AuTl2Sn3 (Cm, monoclinic); DFT (r2SCAN); density ρ: 9.50 g/cm³; E_hull (compound itself excluded from the hull): 45 meV atom⁻¹; cohesion energy: 2.90 eV atom⁻¹; N(EF): 0.35 per eV per atom